Simulation summary

Si/amorphous Ti0.50Si0.50 interface (sample 3) with In in place of Si at site 1 of layer 2 (neighboring atoms: 1 Ti and 4 Si); r2SCAN (VASP, relaxed, spin orbit: False); bulk-to-site segregation energy: -1.29 eV; change in electron barrier height (ΔΦB,n): 0.193 eV; volume expansion caused by the dopant: 10.2 Å3
Mg migration along O–Si⁴⁺–O at the Si(001)/SiO2 interface (model A, site 15, Si–O–Si angles 140° and 139°); PET-MAD (a learned potential); E_f (relative to the atom in c-Si): 0.276 eV; activation barrier Ea for the diffusion jump: 1.03 eV
P for Ge in plane 2 (site 1, with 2 Ge and 2 Si as neighbours) at a contact of amorphous Ti0.50(Si,Ge)0.50 on Si0.5Ge0.5, sample 2; HSE06 + spin-orbit coupling; bulk-to-site segregation energy: -0.637 eV; change in electron barrier height (ΔΦB,n): -0.0891 eV
insertion of GeH(CH3) into the H3Si–SiH3 bond; HSE06 (Psi4); barrier to insertion: 12.74 kJ/mol; energy change of the reaction: -170.74 kJ/mol; singlet-to-triplet excitation energy of the inserting species: 113.47 kJ/mol
sample 3 of the Si0.5Ge0.5/amorphous Ni0.50(Si,Ge)0.50 junction with Si replaced by In at site 3 of plane 2 (neighbour shell of 2 Ni, 2 Ge and 2 Si); r2SCAN (VASP, relaxed); bulk-to-site segregation energy: -0.413 eV; change in electron barrier height (ΔΦB,n): -0.0312 eV; volume expansion caused by the dopant: 6.06 Å3
O on Ni/Zn/Ni(111) (ε = +2%); r2SCAN (our DFT code); energy of adsorption of oxygen at 1/4 ML surface coverage: -2.66 eV; energy of adsorption of additional oxygen from 1/4 up to 1/2 monolayer coverage: -1.81 eV; energy of adsorption of additional oxygen from 1/2 up to 1 monolayer coverage: -0.167 eV; perpendicular O–substrate stretch at θ = 1/4 ML: 506 cm-1
boron diffusion via Si⁰-Si³⁺-O in the rough Si(001)/SiO2 interface model (entry 61, d(Si-Si) = 2.32 Å, ∠Si-O-Si = 171°); hybrid DFT (HSE06); final-state energy relative to the initial state of the hop: -0.122 eV; activation barrier Ea for the diffusion jump: 0.955 eV
O adsorbed on monolayer Pt on Au(111) under +2% strain; r2SCAN (our DFT code, four layers); energy of adsorption of oxygen at 1/4 ML surface coverage: -1.94 eV; work function shift at 1/4 ML coverage: -0.06 eV
insertion of Si(OH)2 into the H3Si–F bond; OrbMol (a learned potential, on PBE0 structures); dissociation energy of the complex back to reactants: 8.28 kJ/mol; barrier to insertion: 67.55 kJ/mol; energy change of the reaction: -138.74 kJ/mol
Rh Σ11(113) grain boundary with C at interstitial site 1; LDA (SIESTA, unrelaxed, minimal basis); specific resistance AR: 0.3129 fΩ m²
zirconium (0001) surface with adsorbed O atoms; HSE06 (VASP); energy of adsorption of oxygen at 1/4 ML surface coverage: -6.21 eV; work function shift at 1/4 ML coverage: -0.22 eV
Al_Si at the a-Ti0.50Si0.50/Si contact (plane 2, site 1, 4 Si neighbours, sample 14); HSE06 + spin-orbit coupling; bulk-to-site segregation energy: -1.18 eV; change in electron barrier height (ΔΦB,n): 0.202 eV
Ru (11-22) GB with C interstitials at sites 2 and 3; r2SCAN (our DFT code, relaxing); segregation energy per point defect: -0.909 eV; grain boundary energy: -0.437 J m-2; excess volume per unit grain boundary area: 0.417 Å
Ru (11-23) GB with F interstitials at sites 1 and 2; PET-MAD (a learned potential); segregation energy per point defect: -1.86 eV; grain boundary energy: -0.535 J m-2; excess volume per unit grain boundary area: 0.973 Å
oxygen on Au(111) at -2% strain; PET-MAD (a learned potential); energy of adsorption of oxygen at 1/4 ML surface coverage: -0.535 eV; energy of adsorption of additional oxygen from 1/4 up to 1/2 monolayer coverage: -0.105 eV; energy of adsorption of additional oxygen from 1/2 up to 1 monolayer coverage: 1.66 eV; perpendicular O–substrate stretch at θ = 1/4 ML: 387 cm-1
Si/amorphous Ni0.50Si0.50 interface (sample 3) with Al in place of Si at site 4 of layer 1 (neighboring atoms: 1 Ni and 4 Si); PET-MAD (a learned potential, unrelaxed); bulk-to-site segregation energy: -0.175 eV
O2 on the Mo(110) surface with 3/4 monolayer of preadsorbed oxygen; the mean of r2SCAN and BEEF-vdW; dissociation barrier of O2: 0.00 eV; O2 dissociative adsorption energy E_ads: -6.74 eV
As_Si at the a-Ti0.50Si0.50/Si contact (plane 3, site 4, 4 Si neighbours, sample 14); HSE06 + spin-orbit coupling; bulk-to-site segregation energy: -0.912 eV; change in electron barrier height (ΔΦB,n): -0.0847 eV
Ga for Ge in plane 4 (site 4, with 2 Ge and 2 Si as neighbours) at a contact of amorphous Ti0.50(Si,Ge)0.50 on Si0.5Ge0.5, sample 1; HSE06 + spin-orbit coupling; bulk-to-site segregation energy: -0.564 eV; change in electron barrier height (ΔΦB,n): 0.875 eV
P for Si in plane 4 (site 1, with 4 Si as neighbours) at a contact of amorphous Ti0.50Si0.50 on Si, sample 3; DFT (r2SCAN); volume expansion caused by the dopant: 2.66 Å3; energy change remaining after removal of the dopant: 0.0016 eV; residual volume change after dopant removal (absolute value): 0.014 Å3
(10-11) ruthenium grain boundary doped with B interstitially in void 1 and substitutionally on the loosely packed Ru site; PET-MAD (a learned potential); segregation energy per point defect: -0.637 eV; excess volume per unit grain boundary area: 1.22 Å
Σ9(221) grain boundary in Cu with C in hole 1 and O in hole 2 and C for its roomy atom; PET-MAD (a learned potential); segregation energy per point defect: -1.39 eV; grain boundary energy: -2.61 J m-2; excess volume per unit grain boundary area: 1.47 Å
Ga_Si at the a-Zr0.50Si0.50/Si contact (plane 3, site 1, 4 Si neighbours, sample 3); HSE06 (our DFT code, unrelaxed); bulk-to-site segregation energy: -0.731 eV; change in electron barrier height (ΔΦB,n): 0.669 eV
Be hopping along Si⁰-Si²⁺-O at a Si(001)/SiO2 interface, model A (entry 20: Si-Si 2.36 Å, Si-O-Si 139°) at +4.0% strain with charge +1; HSE06 (VASP, on a learned potential's structure, mesh: 2); final-state energy relative to the initial state of the hop: -0.726 eV; activation barrier Ea for the diffusion jump: 1.27 eV
oxygen on a monolayer of Rh on Ru(0001), after 30 L of O2 at 200 K; kinetic Monte Carlo on BEEF-vdW (VASP); θO: 0.34 ML
arsenic migration along the Si⁰–Si³⁺–O pathway in model A of the interface between (001) silicon and SiO2 (entry 2, with Si–Si bond length 2.33 Å and Si–O–Si bond angle 124°) under an applied strain of -1.2%; HSE06 (VASP, on relaxed structures, arrangements: 3); E_f (relative to the atom in c-Si): 1.93 eV; final-state energy relative to the initial state of the hop: 2.01 eV
W Σ3(111) GB + O (interstitial, site 1); DFT (r2SCAN); excess volume per unit grain boundary area: 0.450 Å; specific resistance AR: 1.275 fΩ m²
O hopping along Si²⁺-O-Si³⁺ at a Si(111)/SiO2 interface, model A (across 12: Si-O-Si 135°); HSE06 (CP2K, on a learned potential's structure); final-state energy relative to the initial state of the hop: -0.00175 eV; activation barrier Ea for the diffusion jump: 1.11 eV
Si hopping along Si³⁺-Si³⁺-O in amorphous SiO2 with an oxygen vacancy (entry 2: Si-Si 2.32 Å, Si-O-Si 117°) at +0.2% strain; PET-MAD (a learned potential); final-state energy relative to the initial state of the hop: 0.262 eV; activation barrier Ea for the diffusion jump: 1.22 eV
O on Ru(0001) exposed to 30 L O2 at 450 K; kinetic Monte Carlo on r2SCAN (VASP, hop ceiling: 10); θO: 0.46 ML
a Σ3(112) grain boundary in W with P in hole 1 and S for its roomy atom, in a 2-fold cell; LDA (CP2K, on a learned potential's structure); specific resistance AR: 1.198 fΩ m²
B for Si in the film (site 1, with 2 Ti and 4 Si as neighbours) at a contact of amorphous Ti0.50Si0.50 on Si, wide sample 4; a tunnelling model on HSE06 + spin-orbit coupling; log₁₀(ρc in Ω·cm²): -8.07